r2SCAN run on Y2SnF8 (C2/m) finished: energy separation ΔE to the next valence band = 1.19 eV
r2SCAN run on Y2Pd5In (I4mm) finished: ħω_p (intraband, unscreened) = 3.36 eV, minimum unscreened ħω_p over polarizations = 3.28 eV, lowest plasmon energy = 10.95 eV, −ε′/ε″ (633 nm) = 0.13, solar absorptance at zero transmittance = 41 %, T_vis of a 10 nm film = 28 %